1. bare β-Ga2O3(010), ordered monolayer of the sulfonic acid C18H38O3S (R-SO3H → RSO3* + H*, R = octadecyl, H* on a surface anion), 4.37 molecules per nm², 3 per cell: r2SCAN+rVV10 on rev-vdW-DF2 geometries (remark: not checked against measurements; the uncoated surface has a lower, rebuilt form) reaction energy per molecule (from the uncoated surface and the gas, negative if favourable) -4.47 eV
2. amorphous mixed oxide of indium, gallium and zinc in the atomic proportions 10:1:1, O atom (bonded to 3 In and 1 Zn; 2.76 Å from the defect) at an O vacancy holding one H (charge -1; as H on metal; the missing O was bonded to 4 In; nearest metals In at 2.0 Å, In at 2.0 Å, In at 2.5 Å, In at 2.5 Å and Zn at 3.4 Å): r²SCAN (remark: such values missed their lab check; a learned potential made the glass; it may ionize in a larger cell; metals trap two of the electrons, and in HSE06 such forms are almost never as stable as charge +1) quadrupole coupling C_Q of ¹⁷O -2.80 MHz, field-gradient asymmetry η 0.81
3. formation of [Hf(C6H5O)(OH)3(H2O)2] and H2O from [Hf(OH)4(H2O)2] and C6H6O in aqueous solution, ligand, in any protonation state: phenolate: ωB97M-V/C-PCM//B3LYP-D4 with no outer waters (remark: not checked against measurements, and ωB97M-V/SMD's mean absolute error on binding constants is 9.3 log units) log10 of the equilibrium constant at 25 °C 0.7
4. bare β-Si3N4(0001), O atom (bonded to H and O; donating an H bond to N) of intact adsorbed H2O2, coverage 0.67 per nm²: r2SCAN on r2SCAN+rVV10 geometries (remark: the surface is metastable, as it has a lower form; at best metastable, as a reacted form is lower) Bader charge of O (ground state) -0.54 e
5. unpassivated GaAs(110) surface, etch step (*As)2(*AsH)GaBr → the surface without it + GaBr(g) (GaBr leaving; once the site has reacted with 1 HBr), 1.35 nm² cell: r2SCAN+rVV10 (remark: not checked against measurements) reaction energy (to the separated products) 2.91 eV, desorption energy of the gaseous product 1.19 eV
6. ZrO2 in the polar orthorhombic Pca2_1 structure with Y replacing 12.5% and Si replacing 6.25% of the cations, charge-balanced by vacancies on 3.12% of the O sites, stress-free, one quasi-random Zr26Y4Si2O62 cell, single domain, axis 1 the long one and 3 along the polarization as counted from fluorite: r2SCAN+rVV10 (remark: not checked against measurements) piezoelectric constant e33 -0.66 C/m², piezoelectric constant e31 0.57 C/m², piezoelectric constant e32 -0.82 C/m², piezoelectric constant e15 0.17 C/m², piezoelectric constant e24 0.87 C/m²
7. romarchite (SnO), complex of a fluorine atom occupying an oxygen lattice site and an indium atom occupying a tin lattice site (F_O–In_Sn), charge 0, atom: F with 3 Sn at 2.32 to 2.36 Å, 1 In at 2.51 Å and 4 O at 2.62 to 2.71 Å, part of the defect: PBEsol ΔSCF on r2SCAN geometries (remark: such values missed their lab check, which had only other elements) core-level F 1s binding-energy shift (relative to F on O's site at charge +1) -0.37 eV
8. diffusion of the interstitial F along the coincidence interface of Si-terminated NiSi2(111) with Ti-terminated TiN(111), matched at 7:12 surface cells, rotated by 10.9°, TiN strained by -2.8% and -2.8%: RPBE (remark: the same calculation in r2SCAN missed its lab check; an idealized interface) migration barrier (along [-101]) 1.64 eV, migration barrier (along [1-21]) 1.64 eV, migration barrier in the easiest direction minus the bulk's 0.74 eV, migration barrier in the easiest direction minus the bulk's, plus the segregation energy -1.52 eV